Calculated properties

formula  space group  system  functional  calculated band gap [eV]
LaAgAl$_{4}$Ge$_{2}$(10$\bar{1}$0) slab  R$\bar{3}$m  6.1 Å film  HISS  0.0